First-principles data

Task: estimate the r2SCAN shifted to the HSE06 gap result for FrLiLa2O4 in Cmcm.
Answer: direct absorption edge (α = 1 μm⁻¹) 4.88 eV, computed onset energy in excess of the band gap E$_g$ 0.40 eV, direct absorption edge (α = 10 μm⁻¹) 5.38 eV, direct optical absorption coefficient α at λ = 589 nm 0.00 per μm and theoretical maximum power conversion efficiency of a 0.5 μm thick solar cell from direct absorption 0.0 %

Q: What does r2SCAN+rVV10 shifted to the HSE06 gap give for C$_3$H$_{12}$B$_5$NO$_{10}$ in P-1?
A: The direct absorption edge (α = 1 μm⁻¹) is 8.52 eV, the computed onset energy in excess of the band gap E$_g$ is 0.52 eV, the direct absorption edge (α = 10 μm⁻¹) is 9.19 eV, the direct optical absorption coefficient α at λ = 589 nm is 0.00 per μm and the theoretical maximum power conversion efficiency of a 0.5 μm thick solar cell from direct absorption is 0.0 %.

Task: estimate the r2SCAN+rVV10 shifted to the HSE06 gap result for C$_{18}$H$_{15}$Cl$_2$N$_3$O$_2$ in P-1.
Answer: direct absorption edge (α = 1 μm⁻¹) 4.15 eV, computed onset energy in excess of the band gap E$_g$ 0.04 eV, direct absorption edge (α = 10 μm⁻¹) 4.17 eV, direct optical absorption coefficient α at λ = 589 nm 0.00 per μm and theoretical maximum power conversion efficiency of a 0.5 μm thick solar cell from direct absorption 0.0 %

Q: What does r2SCAN+rVV10 shifted to the HSE06 gap give for Re$_2$CaO$_8$ in P-3m1?
A: The direct absorption edge (α = 1 μm⁻¹) is 5.52 eV, the computed onset energy in excess of the band gap E$_g$ is 0.06 eV, the direct absorption edge (α = 10 μm⁻¹) is 5.61 eV, the direct optical absorption coefficient α at λ = 589 nm is 0.00 per μm and the theoretical maximum power conversion efficiency of a 0.5 μm thick solar cell from direct absorption is 0.0 %.

Task: estimate the r2SCAN+U shifted to the HSE06 gap result for CoLi$_2$GeO$_4$ in Pc.
Answer: direct absorption edge (α = 1 μm⁻¹) 4.74 eV, computed onset energy in excess of the band gap E$_g$ 0.73 eV, direct absorption edge (α = 10 μm⁻¹) 5.09 eV, direct optical absorption coefficient α at λ = 589 nm 0.00 per μm and theoretical maximum power conversion efficiency of a 0.5 μm thick solar cell from direct absorption 0.0 %

Q: What does r2SCAN+rVV10 shifted to the HSE06 gap give for C7H20Cl3CoN4O5 in Pc?
A: The direct absorption edge (α = 1 μm⁻¹) is 5.44 eV, the computed onset energy in excess of the band gap E$_g$ is 0.96 eV, the direct absorption edge (α = 10 μm⁻¹) is 6.32 eV, the direct optical absorption coefficient α at λ = 589 nm is 0.00 per μm and the theoretical maximum power conversion efficiency of a 0.5 μm thick solar cell from direct absorption is 0.0 %.

Task: estimate the r2SCAN shifted to the HSE06 gap result for Lu$_2$C$_3$N$_6$ in R-3c.
Answer: direct absorption edge (α = 1 μm⁻¹) 5.50 eV, computed onset energy in excess of the band gap E$_g$ 0.08 eV, direct absorption edge (α = 10 μm⁻¹) 5.50 eV, direct optical absorption coefficient α at λ = 589 nm 0.00 per μm and theoretical maximum power conversion efficiency of a 0.5 μm thick solar cell from direct absorption 0.0 %

Q: What does r2SCAN+U+rVV10 shifted to the HSE06 gap give for C$_4$H$_{12}$Cu$_3$Mo$_2$N$_2$O$_{10}$ in P-1?
A: The direct absorption edge (α = 1 μm⁻¹) is 3.65 eV, the computed onset energy in excess of the band gap E$_g$ is 0.15 eV, the direct absorption edge (α = 10 μm⁻¹) is 4.08 eV, the direct optical absorption coefficient α at λ = 589 nm is 0.00 per μm and the theoretical maximum power conversion efficiency of a 0.5 μm thick solar cell from direct absorption is 0.9 %.